tellurantimony (antimony telluride), Ge-on-Te substitution, at the 6c position, 3 × Sb at ⟨d⟩ = 3.00 Å | r2SCAN+rVV10 | shortest Ge–Sb bond length, q = -2: 2.77 angstrom | off-center displacement of Ge (charge state -2): 0.26 angstrom
non-crystalline In–Ga–Zn oxide with [In]:[Ga]:[Zn] = 1:2:1, O atom (bonded to 3 Ga; 3.63 Å from the defect) at an O vacancy holding two H (charge 0; as two H on metals; the missing O was bonded to 1 Ga and 3 Zn; nearest metals Zn at 1.7 Å, Zn at 1.9 Å, Zn at 1.9 Å, Ga at 2.4 Å and In at 3.5 Å) | LAK on r2SCAN geometries (remark: such values missed their lab check; a learned potential made the glass; includes a lasting rearrangement of the glass) | C_Q(¹⁷O): 5.03 MHz
gas-phase dissociation nPrNH2 → CH3CH2CHNH2 + H, parent molecule: propylamine | ωB97M-V//ωB97X-D3(BJ) (remark: not checked against measurements) | bond dissociation energy at 0 K: 3.85 eV
clean Cu(111), one impact of a neutral 15 eV Ar atom, perpendicular incidence, nominal impact point 0.1 Å from the topmost Cu, incidence axis 0.10 Å from Cu in the top layer and 1.36 Å from Cu 2.1 Å below that layer, Ts = 0 K | r2SCAN molecular dynamics (remark: not checked against measurements; one trajectory, not a mean) | substrate broken-bond count (final state): 0.00
reaction Al(hfac)Cl2* → AlCl2* + hfac* on Al-terminated θ-CuAl2(001), hfac: hexafluoroacetylacetonate | r2SCAN+rVV10//rev-vdW-DF2 (remark: the same calculation in rev-vdW-DF2 missed its lab check; DFT didn't follow the whole path) | intrinsic activation energy of the surface step, from the adsorbed reactant: 0.96 eV | transition-state level on the energy profile, with the gas-phase reactant as zero: -1.76 eV
zinc-blende boron arsenide, interstitial Cr | HSE06 | shortest Cr–B bond length, q = +2: 2.15 angstrom | shortest Cr–B bond length, q = +1: 2.16 angstrom | shortest Cr–B bond length, q = 0: 2.06 angstrom
gaseous AlCl3(NCMe), name: (acetonitrile)trichloroaluminium | binary-encounter-Bethe (BEB) theory on Hartree-Fock orbitals with an ωB97M-V threshold (remark: not checked against measurements) | total ionisation cross section σ_ion for 12 eV electrons: 0.238 Å² | total ionisation cross section σ_ion for 15 eV electrons: 2.35 Å² | total ionisation cross section σ_ion for 20 eV electrons: 6.44 Å² | total ionisation cross section σ_ion for 30 eV electrons: 12.1 Å² | total ionisation cross section σ_ion for 50 eV electrons: 16.8 Å² | total ionisation cross section σ_ion for 70 eV electrons: 17.6 Å²
NCHCHN adsorbed on Al/Ni-terminated NiAl(110) | rev-vdW-DF2 | shortest N–Al bond length between adsorbate and surface: 1.91 angstrom | shortest N–Ni bond length between adsorbate and surface: 2.03 angstrom | N-C bond length of the adsorbed species: 1.38 angstrom | C-H bond length of the adsorbed species: 1.09 angstrom | C–C bond length in the adsorbate: 1.39 angstrom
β-silicon nitride in P63/m, #176, N vacancy, charge -2, spin 1/2, on the N site with 3 Si at a mean 1.74 Å, about Cs symmetry, nucleus: Si with 3 N at 1.79 to 1.82 Å and 1 Si at 2.47 Å, 2.47 Å from the atom with the most spin, mean of 2 alike | PBEsol on HSE06 geometries (remark: the isotropic part lacks core polarization) | ²⁹Si isotropic hf coupling (Axx + Ayy + Azz)/3: -91.2 MHz | anisotropic HF interaction constant b for ²⁹Si (defined by A∥ = a + 2b): -13.7 MHz
H/Si(110) surface, H-covered everywhere but the reaction site, reaction SiH2Cl* + H* → SiH2* + HCl(g) (elimination from an adsorbed fragment; the group's Cl leaves with the other site's H) at two bonded surface atoms (Ge-SiH2Cl and Ge-H), 1.25 nm² surface cell | HSE06-D3(BJ)//r2SCAN+rVV10 (remark: not checked against measurements; the path's product lies well above the lowest) | E_rxn to fully separated products: 2.88 eV
N2 adsorbed on bare TiN(100), coverage 0.86 per nm², intact | vdW-DF2 | shortest bond from adsorbate N to surface Ti: 2.23 angstrom
F-for-O substitution in amorphous In-Ga oxide with 3 In to every 1 Ga, at an O site with original Ga–O bonds of 1.84 and 1.98 Å and In–O bonds of 2.24 and 2.43 Å, EF at the CBM, referenced to ½F2 and ½O2 | r2SCAN (remark: a learned potential made the glass; not checked against measurements; one site in one model; in a larger cell the conduction band may take its electrons) | defect formation energy E^f[X^q] for q = -1: 1.92 eV
hcp ruthenium, Hf on a lattice site | RPBE (remark: the same calculation in PBEsol missed its lab check) | V_rel: 6.7 Å3 | biaxial strain coefficient of the formation energy, (001) plane, tensile strain positive: -144 meV/% | strain derivative of the defect formation energy under uniaxial tension along [100]: -54 meV/%
dissociation C6H8O7 ⇌ C6H7O7⁻ + H⁺ in water, ligand, in any protonation state: citrate | r2SCAN-D4/SMD//B3LYP-D4 with no outer waters and a literature proton hydration energy (remark: the same calculation in ωB97M-V/SMD missed its lab check; the method's mean absolute error on like measurements is 3.4 log units) | pKa (25 °C): 4.2
amorphous SiO2 with 4.1 OH per nm², reaction O-H* + HfCpCl3 → O-HfCl3* + CpH (HfCpCl3 = trichloro(cyclopentadienyl)hafnium), 1.45 nm² cell | optB88-vdW//r2SCAN+rVV10 (remark: r2SCAN+rVV10 missed its lab check on barriers; one patch of a glass that a learned potential made; the reference surface relaxed to a lower form; the slab has a lower form) | apparent barrier (transition state vs. separated reactants): -0.08 eV
gaseous Co(acac)2⁺, quintet, cation of: bis(acetylacetonato)cobalt | ωB97M-V//ωB97X-D3(BJ) (remark: the triplet is spin-contaminated, so the true gap may differ much) | electronic energy of the triplet state with respect to the quintet state: 0.22 eV
gaseous IrH2F, name: fluorodihydridoiridium | binary-encounter-Bethe (BEB) theory on Hartree-Fock orbitals with an ωB97M-V threshold (remark: not checked against measurements; Hartree-Fock's electronic state may differ from DFT's) | total ionisation cross section σ_ion for 70 eV electrons: 7.50 Å² | total ionisation cross section σ_ion for 100 eV electrons: 7.52 Å² | total ionisation cross section σ_ion for 200 eV electrons: 6.31 Å² | total ionisation cross section σ_ion for 500 eV electrons: 3.90 Å² | total ionisation cross section σ_ion for 1000 eV electrons: 2.42 Å²
c-indium oxide, P-on-O substitution, spin-polarized, total moment 1 μB at charge state +2 and 0 μB at charge state +1 | r2SCAN (remark: it has rearranged away from the named sites; one charge is never the lowest (negative U); the host also self-traps holes; such barriers missed their lab check, and real ones can be far lower) | classical barrier for hole capture at charge state +1 (configuration-coordinate diagram): 0.02 eV | Marcus barrier height for hole trapping at the defect with charge +1: 0.01 eV
gas-phase reaction Si(NMe2)4 + HF → SiF(NMe2)3 + HNMe2 | transition-state theory on CCSD(T)//PBE0-D3(BJ) (remark: not checked against measurements; the barrier from the reactants' complex may be much higher) | decadic logarithm of the rate per molecule (s⁻¹) at T = 200 °C with 100 Pa of the co-reactant: -1.9 | decadic logarithm of the rate per molecule (s⁻¹) at T = 300 °C with 100 Pa of the co-reactant: -1.2 | decadic logarithm of the rate per molecule (s⁻¹) at T = 400 °C with 100 Pa of the co-reactant: -0.6
EtOH adsorbed on AlN(0001), with NH2 on three in four of the top Al atoms and NH3 on the rest, undissociated, 1.00 molecules/nm² | r2SCAN+rVV10 (remark: the slab has an unscreened polarization field) | E_def,surf: 0.06 eV | adsorbate preparation energy: 0.01 eV | ΔE_int of the deformed adsorbate and slab: -0.55 eV | non-local van der Waals contribution to the adsorption energy: -0.18 eV
Mo substituting for Si at the coincidence interface of tetragonal MoSi2(110) with TiN(001), substituting for Si 0.5 Å from the interface plane, one antisite atom per 1.06 nm², matched at 6:12 surface cells, rotated by 1.7°, TiN strained by 2.7% and -3.8% | r2SCAN (remark: not checked against measurements; an idealized interface, with no sites tried inside the TiN) | E_seg vs. substitutional solute in bulk MoSi2 (E_seg < 0: segregation favored): -2.79 eV
SiH2(NEt2)2 adsorbed on fluorinated α-Al2O3(0001), with 15.3 bridging F per nm², undissociated, 0.73 molecules/nm² | HSE06-D3//r2SCAN+rVV10 (remark: not checked against measurements) | energy of adsorption, negative when adsorption is favorable: -0.68 eV
monoclinic (P21/c) Hf0.75Zr0.25O2 with Ga on 6.25% of the cation sites and compensating vacancies on 1.56% of the O sites, stress-free, one quasi-random Hf23Zr7Ga2O63 cell | r2SCAN | average low-frequency dielectric constant at constant strain: 18.0 | ε_min^S (static, smallest principal value): 15.3 | median principal value of the static relative permittivity tensor, constant strain: 18.6 | largest principal static dielectric constant at fixed strain: 20.3
amorphous InGaZnO4 with 6.9 OH groups/nm², Si atom (in a molecule with no bond to the surface; bonded to N and 3 C; one of 2 alike) of intact adsorbed SiMe3(NHSiMe3), adsorption density 0.86 nm⁻² | PBEsol ΔSCF on r2SCAN+rVV10 geometries (remark: its lab check passed, but had no case like this; one small patch, and a learned potential made the glass; the surface is metastable, as it has a lower form) | EB(Si 2p3/2) (adsorbate-free surface E_vac = 0, calibrated to one experimental line): 105.37 eV
dissociation of adsorbed SiH into adsorbed H and Si on Rh(111) | r2SCAN+rVV10//rev-vdW-DF2 (remark: the same calculation in rev-vdW-DF2 missed its lab check; the saddle is mainly another motion than the bond's breaking; the slab's lower magnetic state isn't used) | intrinsic activation energy of the surface step, from the adsorbed reactant: 0.59 eV
amorphous organosilicate dielectric (SiCOH) with a CH2 bridge fraction of 0.25 (model composition Si32C16O48H32), one Xe atom, at the bottleneck of one simulation cell, in a ring of 11 Si, 3 C and 8 O atoms, centered 1.23 Å from the nearest atom of the unperturbed glass, shortest contact Xe–H 2.44 Å | rev-vdW-DF2 on r2SCAN+rVV10 geometries (remark: not checked against measurements; the glass is a bond-switching model) | ETS − E_gas for permeation (TS: highest point of the easiest path through the glass, gas: free-gas reference state): 2.31 eV | energy barrier for diffusion along the easiest path through the glass (highest point minus lowest-energy site): 2.71 eV
GaEt3 adsorbed on a free sheet of graphene, coverage 0.77 per nm², intact | r2SCAN+rVV10 (remark: not checked against measurements) | energy of adsorption, negative when adsorption is favorable: -0.69 eV
Ti2PbC MAX phase, no grain boundaries, completely diffuse surface scattering, orientation average | PBEsol + a Boltzmann size-effect model (remark: not checked against measurements; its bulk resistivity comes from a calculation that missed its lab check) | 295 K resistivity of a square nanowire, 5 nm × 5 nm cross-section: 62.0 μΩ-cm | 295 K resistivity of a square nanowire, 10 nm × 10 nm cross-section: 42.8 μΩ-cm | 295 K resistivity of a square nanowire, 20 nm × 20 nm cross-section: 33.2 μΩ-cm | 295 K resistivity of a square nanowire, 50 nm × 50 nm cross-section: 27.8 μΩ-cm
bare (-111) surface of monoclinic HfO2, Zr atom (bonded to 4 Cl, and to 2 O of the surface) of intact adsorbed ZrCl4, adsorption density 0.76 nm⁻² | r2SCAN on r2SCAN+rVV10 geometries (remark: partly dissociated, with a bond stretched by over 18%) | Bader atomic charge q(Zr) in the electronic ground state: 2.48 e | atoms-in-molecules (AIM) charge on Zr with the core vacancy present and its charge counted: 2.42 e | number of electrons gained by the adsorbate on core-hole formation from Bader analysis, which overestimates the charge transfer: 0.47
reconstructed fluorinated monoclinic ZrO2(-111) surface bearing F, after replacement of 4.5 O atoms per nm² with 2 F each, removal of one surface atom as ZrF4(g), 1.33 nm² surface cell | RPBE//r2SCAN+rVV10 (remark: not checked against measurements; a rebuilt layer, which a real surface needn't reach; an upper bound) | lowest removal energy found among the sites, with any ligands supplied by the surface: -0.05 eV
cubic zinc-blende GaN with 25% of the cations substituted by Mg and 25% by Hf, fully relaxed, single Ga24Mg12Hf12N48 SQS | LDA (remark: not checked against measurements) | relative energy with respect to the wurtzite phase: 52.9 meV per formula unit
one Ir atom on free-standing monolayer 1T-PtS2 with two S vacancies, one in each face and as close as they can be, at the transition state for passing through | r2SCAN+rVV10 | deformation energy of the sheet: 3.66 eV